compound & system & method & Bader charge of the Y atom (in an adatom's place) [e] & second-layer Y Bader charge [e] & Bader charge of the Y atom in the fourth atomic layer [e] & net atomic charge of Y from Bader analysis, sixth layer [e] \\
\hline
AlN(000$\bar{1}$)-(2×2)-Al_ad, clean surface & neutral Y atom on Al's site, 1.00 nm² cell & r2SCAN+rVV10 & 1.93 & 2.09 & 1.97 & 1.97 \\